crystal, space group, theory, remark, result
CaAgGaF6, "P-31c, no. 163", r²SCAN, without LO-TO splitting, highest optical phonon frequency at Γ 521 1/cm
Bi3AsS6, "Cmc2_1, no. 36", r2SCAN and r2SCAN+rVV10, -, index of refraction for a-polarized light 3.319; refractive index for light polarized along the b axis 3.315; index of refraction for c-polarized light 3.514